Computed values

Compound & Symmetry & Case & Theory & Remark & Result \\
\hline
rhombohedral ordered LiTa$_{0.125}$Nb$_{0.875}$O$_{3}$ & R3, No. 146 & holes & HSE06 with spin–orbit coupling & - & maximum PF/τ at 300 K 12 ×10¹⁰ W/(m K² s); maximum PF/τ at 600 K 21 ×10¹⁰ W/(m K² s); maximum PF/τ at 900 K 26 ×10¹⁰ W/(m K² s) \\
tetragonal Hf$_{3}$GeO$_{8}$ & I-42m, No. 121 & - & r²SCAN & - & Hf RMS displacement per axis at 298 K 0.062 angstrom; Ge RMS displacement per axis at 298 K 0.060 angstrom; O RMS displacement per axis at 298 K 0.078 angstrom \\
orthorhombic YWN$_{3}$ & Ama2, No. 40 & - & r²SCAN & - & refractive index n$_{a}$ (E ∥ a) 2.719; refractive index for light polarized along the b axis 2.537; refractive index n$_{c}$ (E ∥ c) 2.530 \\
rhombohedral ordered Cs$_{2}$K$_{0.5}$Li$_{0.5}$GaF$_{6}$ & R-3m, No. 166 & - & r²SCAN & - & Ga–F nearest-neighbor distance 1.88 angstrom; Li–F nearest-neighbor distance 2.02 angstrom; K–F nearest-neighbor distance 2.55 angstrom; Cs–F nearest-neighbor distance 3.14 angstrom \\
Ca2ZnO3 & Cmc21 & at 300 K & r²SCAN & - & κ$_{L}$ along a in a single 100 nm grain 5.0 W/(m·K); κ$_{L}$ along b in a single 100 nm grain 5.5 W/(m·K); c-axis κ$_{ph}$ within one 100 nm crystallite 12 W/(m·K) \\
orthorhombic Ti$_{3}$GaN & Cmcm, No. 63 & - & r²SCAN & - & ρ$_{a}$(300 K) 16 μΩ·cm; electrical resistivity along the b axis at 300 K 100 μΩ·cm; resistivity ρ$_{c}$ at T = 300 K 38 μΩ·cm \\
chalcopyrite ZnSiSb$_{2}$ & - & - & r²SCAN with spin–orbit coupling & The undoped crystal's own electrons and holes change the coefficient by 10 μV/K or more up to 10¹⁹ per cm³ at 900 K, and the second set's often at heavier doping and lower temperature too. Those values hang on the gap, and on giving electrons and holes the same relaxation time. r2SCAN usually makes a gap too narrow. HSE06 gives these bands a gap of 1.02 eV & 600 K thermoelectric power (TEP) without doping -96 uV/K; 900 K thermoelectric power (TEP) without doping -83 uV/K \\
cubic Mg$_{6}$GeO$_{8}$ & Fm-3m, No. 225 & - & r²SCAN & - & highest polar LO phonon frequency 721 1/cm \\
AgSi2BO6 & C2/c & at 600 K & r²SCAN & - & median phonon mean free path for heat conduction 1.3 nm; median speed of heat-carrying phonons 3.2 km/s; median τ of heat-carrying phonons 0.45 ps \\
trigonal CaTa$_{2}$O$_{6}$ & P-31m, No. 162 & - & HSE & - & optical dielectric constant 3.74; refractive index (RI) 1.94; birefringence 0.298; R (below E$_{g}$) 0.102; electronic polarisability 13.6 Å³ per formula unit \\
monoclinic ZrSe$_{3}$ & P2$_{1}$/m, No. 11 & - & r²SCAN & - & hole Fröhlich polaron binding energy 12 meV; electron Fröhlich polaron binding energy 15 meV \\
orthorhombic AlO(OH) & Pmn2$_{1}$, No. 31 & 300 K & r²SCAN & - & 50% quantile of the κ$_{L}$-weighted phonon frequency distribution 207 1/cm; 90% quantile of the κ$_{L}$-weighted phonon frequency distribution 412 1/cm \\
monoclinic BaSe$_{2}$ & C2/c, No. 15 & 300 K & r²SCAN+rVV10 & - & median phonon mean free path for heat conduction 14 nm; median speed of heat-carrying phonons 1.6 km/s; median τ of heat-carrying phonons 8.0 ps \\
trigonal ordered MgTe$_{0.5}$S$_{0.5}$ & P3m1, No. 156 & - & r²SCAN and r²SCAN+rVV10 & signs depend on the cell's orientation & electro-optic tensor element r$_{33}$ -2.22 pm/V; electro-optic tensor element r$_{13}$ -0.30 pm/V; electro-optic tensor element r$_{22}$ 0.21 pm/V; electro-optic tensor element r$_{51}$ 0.04 pm/V \\
monoclinic RbO$_{3}$ & P2$_{1}$, No. 4 & - & r²SCAN & - & spontaneous polarization 12.3 μC/cm2; upper limit of the energy barrier to polarisation reversal 30.8 meV atom⁻¹; polar double-well depth (upper bound) 17.8 meV atom⁻¹; upper limit of the intrinsic coercive field 87.0 MV/cm; excess energy of the non-polar reference phase over the polar crystal 17.8 meV atom⁻¹ \\
CoNb2O6 & Pbcn & - & r²SCAN+U and HSE06 & - & highest polar LO phonon frequency 879 1/cm \\